Simulation summary

According to r2SCAN, Cd2HgZnTe4 [P-4m2] has an energy of formation of -0.46 eV/atom. At the PBE0 level, Na<sub>2</sub>Sn<sub>2</sub>O<sub>5</sub> [C2/m] shows a calculated smallest direct gap of 3.571 eV.